DFT results

[B2GP-PLYP-D3(BJ)//ωB97X-D3(BJ)] gas-phase dissociative ionization e⁻ + GaMe2(NC4H8) → GaMe(NC4H8)⁺ + CH3 + 2 e⁻, ligand: pyrrolidino (remark: not checked against measurements): thermochemical threshold E_th(0 K) = 9.12 eV
[ωB97M-V//ωB97X-D3(BJ)] gas-phase dissociative ionization e⁻ + GaCpMe2 → GaMe2 + Cp⁺ + 2 e⁻ (remark: not checked against measurements): thermochemical threshold E_th(0 K) = 11.23 eV
[CCSD(T)//ωB97X-D3(BJ)] dissociative ionization of gas-phase FeBr2(CO) by electron impact to give FeBr(CO)⁺ + Br + 2e⁻ (remark: not checked against measurements): thermochemical threshold E_th(0 K) = 11.10 eV
[B2GP-PLYP-D3(BJ)//ωB97X-D3(BJ)] dissociative electron attachment to gas-phase AsOI2 yielding AsI2⁻ + O (remark: not checked against measurements; a ground state's spin is unsure): thermochemical threshold E_th(0 K) = 1.34 eV
[PBE0-D3(BJ)//ωB97X-D3(BJ)] the gas-phase ion-pair formation e⁻ + AgS → Ag⁺ + S⁻ + e⁻ (remark: not checked against measurements): thermochemical threshold E_th(0 K) = 7.86 eV
[r2SCAN-D4//ωB97X-D3(BJ)] gas-phase dissociative ionization e⁻ + TiCl(NMe2) → Ti(NMe2)⁺ + Cl + 2 e⁻ (remark: not checked against measurements): thermochemical threshold E_th(0 K) = 11.04 eV
[ωB97M-V//ωB97X-D3(BJ)] the gas-phase dissociative ionization e⁻ + Ni(NH2) → Ni⁺ + NH2 + 2 e⁻ (remark: not checked against measurements; the double hybrid and the other functionals disagree): thermochemical threshold E_th(0 K) = 10.34 eV
[CCSD(T)//ωB97X-D3(BJ)] gas-phase dissociative electron attachment e⁻ + HfCl2(OMe) → HfCl2⁻ + OCH3 (remark: not checked against measurements): thermochemical threshold E_th(0 K) = 3.93 eV
[r2SCAN-D4//ωB97X-D3(BJ)] dissociative ionization of gaseous Mo(CO)2(NH3) by electron impact to give Mo(CO)(NH3) + CO⁺ + 2 e⁻ (remark: not checked against measurements; a ground state's spin is unsure): thermochemical threshold E_th(0 K) = 15.91 eV
[CCSD(T)//ωB97X-D3(BJ)] gas-phase ion-pair formation e⁻ + AlF3(NCMe) → AlF2(NCMe)⁺ + F⁻ + e⁻, NCMe: acetonitrile (remark: not checked against measurements): thermochemical threshold E_th(0 K) = 9.70 eV
[r2SCAN-D4//ωB97X-D3(BJ)] NbBr(g) + e⁻ → Nb(g) + Br⁻(g) (remark: not checked against measurements): thermochemical threshold E_th(0 K) = 0.59 eV
[ωB97M-V//ωB97X-D3(BJ)] dissociative electron attachment to gas-phase MoH2F2 yielding MoHF2⁻ + H (remark: not checked against measurements; a ground state's spin is unsure): thermochemical threshold E_th(0 K) = 1.25 eV
[B2GP-PLYP-D3(BJ)//ωB97X-D3(BJ)] polar dissociation of an isolated SiF2ClBr molecule to SiF2Br⁺ and Cl⁻ by electron impact (remark: not checked against measurements): thermochemical threshold E_th(0 K) = 9.64 eV
[ωB97M-V//ωB97X-D3(BJ)] gas-phase dissociative ionization e⁻ + SnMe3(NCO) → SnMe2(NCO)⁺ + CH3 + 2 e⁻ (remark: not checked against measurements): thermochemical threshold E_th(0 K) = 9.92 eV
[B2GP-PLYP-D3(BJ)//ωB97X-D3(BJ)] the gas-phase dissociative ionization e⁻ + Ni(NMe2)2 → Ni(NMe2) + NMe2⁺ + 2 e⁻ (remark: not checked against measurements; a ground state's spin is unsure; spin-contaminated; an electronic state is unsure; the ion is taken intact, though it has a lower isomer): thermochemical threshold E_th(0 K) = 12.11 eV
[ωB97M-V//ωB97X-D3(BJ)] ZrCl3 + rearranged NSi2H6⁺ + 2e⁻ channel in the electron ionization of gas-phase ZrCl3(NSi2H6) (remark: not checked against measurements): thermochemical threshold E_th(0 K) = 10.33 eV
[PBE0-D3(BJ)//ωB97X-D3(BJ)] dissociative ionization of gas-phase SbOCl by electron impact to give SbO⁺ + Cl + 2e⁻ (remark: not checked against measurements): thermochemical threshold E_th(0 K) = 11.63 eV
[CCSD(T)//ωB97X-D3(BJ)] ion-pair production in the gas phase (e + BH2(OH2) → H2O⁺ + BH2⁻ + e) (remark: not checked against measurements; a ground state's spin is unsure; the neutral has a lower form): thermochemical threshold E_th(0 K) = 12.82 eV
[ωB97M-V//ωB97X-D3(BJ)] gas-phase dissociative ionization e⁻ + InMeBr2 → InBr2 + CH3⁺ + 2 e⁻ (remark: not checked against measurements): thermochemical threshold E_th(0 K) = 12.37 eV
[PBE0-D3(BJ)//ωB97X-D3(BJ)] Cl⁻ + GaCl2·THF channel in gas-phase DEA to the adduct GaCl3·THF, thf: tetrahydrofuran (remark: not checked against measurements): thermochemical threshold E_th(0 K) = 0.89 eV
[r2SCAN-D4//ωB97X-D3(BJ)] dissociative ionization of gas-phase CF3Br by electron impact to give CF2Br⁺ + F + 2e⁻: thermochemical threshold E_th(0 K) = 13.48 eV
[r2SCAN-D4//ωB97X-D3(BJ)] gas-phase ion-pair formation e⁻ + SiH3(nPr) → SiH2(nPr)⁺ + H⁻ + e⁻ (remark: not checked against measurements): thermochemical threshold E_th(0 K) = 10.10 eV
[r2SCAN-D4//ωB97X-D3(BJ)] the gas-phase dissociative ionization e⁻ + Zn(NH2)2 → Zn(NH2)⁺ + NH2 + 2 e⁻ (remark: not checked against measurements): thermochemical threshold E_th(0 K) = 11.59 eV
[B2GP-PLYP-D3(BJ)//ωB97X-D3(BJ)] the gas-phase ion-pair formation e⁻ + SO2I2 → SOI2⁺ (rearranged) + O⁻ + e⁻ (remark: not checked against measurements): thermochemical threshold E_th(0 K) = 11.71 eV
[r2SCAN-D4//ωB97X-D3(BJ)] gas-phase dissociative ionization e⁻ + HfCp2(OMe)2 → HfCp(OMe)2⁺ + Cp + 2 e⁻ (remark: not checked against measurements): thermochemical threshold E_th(0 K) = 9.17 eV
[PBE0-D3(BJ)//ωB97X-D3(BJ)] Br⁻ production by DEA to gas-phase RhBr3 with RhBr2 as the neutral fragment (remark: not checked against measurements; a ground state's spin is unsure): thermochemical threshold E_th(0 K) = -1.54 eV
[B2GP-PLYP-D3(BJ)//ωB97X-D3(BJ)] gas-phase dissociative electron attachment e⁻ + AlMePh → AlMe + Ph⁻ (remark: not checked against measurements): thermochemical threshold E_th(0 K) = 1.36 eV
[CCSD(T)//ωB97X-D3(BJ)] gas-phase dissociative electron attachment e⁻ + BiMe2 → BiMe + CH3⁻ (remark: not checked against measurements): thermochemical threshold E_th(0 K) = 1.65 eV
[PBE0-D3(BJ)//ωB97X-D3(BJ)] gas-phase dissociative electron attachment e⁻ + Co(MeCp) → Co⁻ + MeCp (remark: not checked against measurements): thermochemical threshold E_th(0 K) = 1.80 eV
[PBE0-D3(BJ)//ωB97X-D3(BJ)] TaO(OH)2⁺ + OH⁻ channel in the electron-impact ion-pair dissociation of gas-phase TaO(OH)3 (remark: not checked against measurements): thermochemical threshold E_th(0 K) = 11.55 eV
[ωB97M-V//ωB97X-D3(BJ)] the gas-phase dissociative electron attachment e⁻ + MoPhCl5 → MoCl5⁻ + Ph (remark: not checked against measurements; far from the other functionals): thermochemical threshold E_th(0 K) = -3.77 eV
[B2GP-PLYP-D3(BJ)//ωB97X-D3(BJ)] the gas-phase dissociative electron attachment e⁻ + AsO2Cl → AsO2 + Cl⁻ (remark: not checked against measurements): thermochemical threshold E_th(0 K) = -0.95 eV